Simulation summary

wurtzite GaN, H interstitial paired with In replacing Ga, spin-polarized, total moment 1 μB at charge state 0 and 0 μB at charge state -1, not the lowest-energy structure but a metastable one at charge state 0 / DD-r2SCAN + one-dimensional multiphonon theory with HSE06 coupling (remark: one charge is never the lowest (negative U); the pair isn't bound at some charges; such values missed their lab check badly, and real capture can be far faster) / σn(T = 300 K) for direct multiphonon capture of an electron at a defect of charge 0: 1.2e-14 cm²
beta-Ga2O3 (C2/m), Ti on Ga's site next to a vacancy of O, on the Ga site with 6 O neighbours at a mean 2.00 Å and the O site with 3 Ga neighbours at a mean 1.87 Å, net spin 1 μB at charge +2 and 0 μB at charge +1, in a metastable form at charge +2 / HSE06 + one-dimensional multiphonon theory (remark: one charge is never the lowest (negative U); the pair isn't bound at some charges; from an extrapolated curve; other routes probably dominate; such values missed their lab check badly, and real capture can be far faster) / σn(T = 300 K) for direct multiphonon capture of an electron at a defect of charge +2: 1.8e-15 cm² / σn(T = 150 K) for direct multiphonon capture of an electron at a defect of charge +2: 4.7e-16 cm² / σn(T = 450 K) for direct multiphonon capture of an electron at a defect of charge +2: 5.7e-15 cm² / electron trapping coefficient at room temperature via direct multiphonon emission, trap charge state +2 prior to capture: 4.1e-08 cm³/s / apparent activation energy for thermally activated electron capture, from σn(T) near 300 K, capture at charge +2: 0.07 eV
GaInO4Zn (P2/m, #10), W replacing In paired with Sn replacing Ga, cation-ordered structure, In site coordinated by 6 O, average distance 2.19 Å, total magnetic moment 1 μB for q = +3 and 2 μB for q = +2 / HISS + one-dimensional multiphonon theory with HSE06 coupling (remark: the same atoms are lower as another defect; the pair isn't bound at some charges; from an extrapolated curve; other routes probably dominate; such values missed their lab check badly, and real capture can be far faster) / σn(T = 300 K) for direct multiphonon capture of an electron at a defect of charge +3: 1.3e-15 cm²
cubic Sc2O3 (Ia-3), Zr on Sc's site, on the Sc site with 6 O neighbours at a mean 2.12 Å, net spin 1 μB at charge 0 and 0 μB at charge -1 / HSE06 + one-dimensional multiphonon theory (remark: one charge is never the lowest (negative U); such values missed their lab check badly, and real capture can be far faster) / σn(T = 300 K) for direct multiphonon capture of an electron at a defect of charge 0: 4.8e-16 cm² / σn(T = 150 K) for direct multiphonon capture of an electron at a defect of charge 0: 5.2e-16 cm² / σn(T = 450 K) for direct multiphonon capture of an electron at a defect of charge 0: 4.8e-16 cm² / electron trapping coefficient at room temperature via direct multiphonon emission, trap charge state 0 prior to capture: 5.4e-09 cm³/s / apparent activation energy for thermally activated electron capture, from σn(T) near 300 K, capture at charge 0: 0.00 eV
alpha-quartz O2Si, F interstitial paired with Hf replacing Si, spin-polarized, total moment 0 μB at charge state +1 and 1 μB at charge state 0, not the lowest-energy structure but a metastable one at charge state +1 / HSE06 + one-dimensional multiphonon theory (remark: the same atoms are lower as another defect; one vibration describes it poorly; from an extrapolated curve; other routes probably dominate; such values missed their lab check badly, and real capture can be far faster) / σn(T = 300 K) for direct multiphonon capture of an electron at a defect of charge +1: 2.6e-19 cm² / σn(T = 150 K) for direct multiphonon capture of an electron at a defect of charge +1: 2.3e-20 cm² / σn(T = 450 K) for direct multiphonon capture of an electron at a defect of charge +1: 2.4e-18 cm² / electron trapping coefficient at room temperature via direct multiphonon emission, trap charge state +1 prior to capture: 4.4e-12 cm³/s / apparent activation energy for thermally activated electron capture, from σn(T) near 300 K, capture at charge +1: 0.13 eV
4H-CSi, Si-on-C antisite paired with Al replacing Si, on the quasi-cubic site of C and the quasi-cubic site of Si, net spin 0 μB at charge +1 and 1 μB at charge 0 / HISS + one-dimensional multiphonon theory with HSE06 coupling (remark: such values missed their lab check badly, and real capture can be far faster) / hole capture cross section by direct multiphonon emission at room temperature for the defect in charge state 0: 1.4e-17 cm²
hexagonal BN, Mg replacing B, total magnetization (μB): 2 for q = +1, 1 for q = 0 / r2SCAN + one-dimensional multiphonon theory with HSE06 coupling (remark: it has rearranged away from the named sites; the carrier changes its orbital on the way; from an extrapolated curve; near or past the s-wave limit, so it only shows fast capture; such values missed their lab check badly, and real capture can be far faster) / hole capture cross section by direct multiphonon emission at room temperature for the defect in charge state 0: 2.6e-14 cm²
monoclinic HfO2 (P21/c), Ti on Hf's site next to interstitial H, net spin 0 μB at charge -1 and 1 μB at charge -2, in a metastable form at charge -2 / HSE06 + one-dimensional multiphonon theory (remark: one charge is never the lowest (negative U); the pair isn't bound at some charges; such values missed their lab check badly, and real capture can be far faster) / σn(T = 300 K) for direct multiphonon capture of an electron at a defect of charge -1: 6.3e-17 cm² / σn(T = 150 K) for direct multiphonon capture of an electron at a defect of charge -1: 1.7e-17 cm² / σn(T = 450 K) for direct multiphonon capture of an electron at a defect of charge -1: 1.1e-16 cm² / electron trapping coefficient at room temperature via direct multiphonon emission, trap charge state -1 prior to capture: 5.9e-10 cm³/s / apparent activation energy for thermally activated electron capture, from σn(T) near 300 K, capture at charge -1: 0.04 eV
cubic In2O3, Au replacing In, 6-fold O-coordinated In site, mean distance 2.19 Å, total magnetic moment 1 μB for q = +1 and 0 μB for q = 0, metastable configuration for q = +1 / HSE06 + one-dimensional multiphonon theory (remark: one charge is never the lowest (negative U); the host also self-traps holes; depends on where the coupling is taken; such values missed their lab check badly, and real capture can be far faster) / hole capture cross section by direct multiphonon emission at room temperature for the defect in charge state 0: 5e-16 cm² / hole capture cross section by direct multiphonon emission at 150 K for the defect in charge state 0: 5.9e-16 cm² / hole capture cross section by direct multiphonon emission at 450 K for the defect in charge state 0: 4.5e-16 cm² / direct multiphonon rate coefficient for hole capture at room temperature into the defect with initial charge q = 0: 2.6e-09 cm³/s / activation energy of the hole capture cross section near 300 K for charge state 0: -0.01 eV
β-N4Si3, O replacing N paired with B replacing Si, 3-fold Si-coordinated N site, mean distance 1.74 Å, total magnetic moment 1 μB for q = -1 and 0 μB for q = -2, metastable configuration for q = -1 / DD-r2SCAN + one-dimensional multiphonon theory with HSE06 coupling (remark: one charge is never the lowest (negative U); the pair isn't bound at some charges; such values missed their lab check badly, and real capture can be far faster) / σn(T = 300 K) for direct multiphonon capture of an electron at a defect of charge -1: 2.1e-17 cm²
α-Al2O3 (R-3c, #167), Mo replacing Al, total magnetization (μB): 0 for q = +3, 1 for q = +2 / HISS + one-dimensional multiphonon theory with HSE06 coupling (remark: the carrier changes its orbital on the way; the repulsion is overstated; such values missed their lab check badly, and real capture can be far faster) / hole capture cross section by direct multiphonon emission at room temperature for the defect in charge state +2: 1.7e-21 cm²
anatase TiO2 (I41/amd), N on O's site, net spin 2 μB at charge +3 and 1 μB at charge +2, in a metastable form at charge +3 / HSE06 + one-dimensional multiphonon theory (remark: one charge is never the lowest (negative U); one vibration describes it poorly; other routes probably dominate; depends on where the coupling is taken; such values missed their lab check badly, and real capture can be far faster) / σn(T = 300 K) for direct multiphonon capture of an electron at a defect of charge +3: 1.1e-17 cm² / σn(T = 150 K) for direct multiphonon capture of an electron at a defect of charge +3: 1.1e-17 cm² / σn(T = 450 K) for direct multiphonon capture of an electron at a defect of charge +3: 1.3e-17 cm² / electron trapping coefficient at room temperature via direct multiphonon emission, trap charge state +3 prior to capture: 1.3e-10 cm³/s / apparent activation energy for thermally activated electron capture, from σn(T) near 300 K, capture at charge +3: 0.01 eV
zincite (OZn), Pt replacing Zn, total magnetization (μB): 2 for q = +2, 1 for q = +1 / r2SCAN + one-dimensional multiphonon theory with HSE06 coupling (remark: the spin is unsure; the carrier changes its orbital on the way; such values missed their lab check badly, and real capture can be far faster) / hole capture cross section by direct multiphonon emission at room temperature for the defect in charge state +1: 4.5e-20 cm²
HfO4Zr (Pc, #7), O vacancy paired with the O vacancy, O sites coordinated by 2 Hf + 1 Zr (mean bond 2.11 Å) and by 2 Hf + 2 Zr (mean bond 2.19 Å), magnetic moment 0 μB for q = -2 and 1 μB for q = -3 / HISS + one-dimensional multiphonon theory with HSE06 coupling (remark: one charge is never the lowest (negative U); the carrier changes its orbital on the way; such values missed their lab check badly, and real capture can be far faster) / σn(T = 300 K) for direct multiphonon capture of an electron at a defect of charge -2: 1.4e-18 cm²
wurtzite AlN (P63mc, #186), C replacing Al, spin-polarized, total moment 1 μB at charge state -2 and 0 μB at charge state -3, not the lowest-energy structure but a metastable one at charge state -2 / r2SCAN + one-dimensional multiphonon theory with HSE06 coupling (remark: one charge is never the lowest (negative U); such values missed their lab check badly, and real capture can be far faster) / σn(T = 300 K) for direct multiphonon capture of an electron at a defect of charge -2: 8.3e-21 cm²
CuAu-type As2GaIn, Ru replacing Ga, total magnetization (μB): 0 for q = +1, 1 for q = 0 / DD-r2SCAN + one-dimensional multiphonon theory with HSE06 coupling (remark: such values missed their lab check badly, and real capture can be far faster) / hole capture cross section by direct multiphonon emission at room temperature for the defect in charge state 0: 3.7e-16 cm²
c-Si, Te on a lattice site paired with Pt on a lattice site, total magnetization (μB): 0 for q = +2, 1 for q = +1 / DD-r2SCAN + one-dimensional multiphonon theory with HSE06 coupling (remark: such values missed their lab check badly, and real capture can be far faster) / hole capture cross section by direct multiphonon emission at room temperature for the defect in charge state +1: 3.9e-16 cm²
A-La2O3, Fe replacing La, spin-polarized, total moment 6 μB at charge state +3 and 7 μB at charge state +2, not the lowest-energy structure but a metastable one at charge state +3 / DD-r2SCAN + one-dimensional multiphonon theory with HSE06 coupling (remark: the same atoms are lower as another defect; may be a broken-symmetry spin state; the host also self-traps holes; such values missed their lab check badly, and real capture can be far faster) / hole capture cross section by direct multiphonon emission at room temperature for the defect in charge state +2: 3.2e-18 cm²
α-quartz GeO2, Ge vacancy, spin-polarized, total moment 1 μB at charge state -1 and 0 μB at charge state -2, not the lowest-energy structure but a metastable one at charge state -1 / HISS + one-dimensional multiphonon theory with HSE06 coupling (remark: one charge is never the lowest (negative U); the carrier changes its orbital on the way; one vibration describes it poorly; such values missed their lab check badly, and real capture can be far faster) / σn(T = 300 K) for direct multiphonon capture of an electron at a defect of charge -1: 1.7e-22 cm²
tetragonal rutile O2Sn, Ni replacing Sn, total magnetization (μB): 1 for q = +1, 0 for q = 0 / HSE06 + one-dimensional multiphonon theory (remark: such values missed their lab check badly, and real capture can be far faster) / hole capture cross section by direct multiphonon emission at room temperature for the defect in charge state 0: 1.4e-15 cm² / hole capture cross section by direct multiphonon emission at 150 K for the defect in charge state 0: 5.6e-16 cm² / hole capture cross section by direct multiphonon emission at 450 K for the defect in charge state 0: 2.4e-15 cm² / direct multiphonon rate coefficient for hole capture at room temperature into the defect with initial charge q = 0: 1.4e-08 cm³/s / activation energy of the hole capture cross section near 300 K for charge state 0: 0.04 eV
zinc-blende GaAs (F-43m), S on As's site next to a vacancy of As, net spin 0 μB at charge +2 and 1 μB at charge +1 / DD-r2SCAN + one-dimensional multiphonon theory with HSE06 coupling (remark: one charge is never the lowest (negative U); the pair isn't bound at some charges; the carrier changes its orbital on the way; one vibration describes it poorly; from an extrapolated curve; other routes probably dominate; such values missed their lab check badly, and real capture can be far faster) / σn(T = 300 K) for direct multiphonon capture of an electron at a defect of charge +2: 7.4e-15 cm²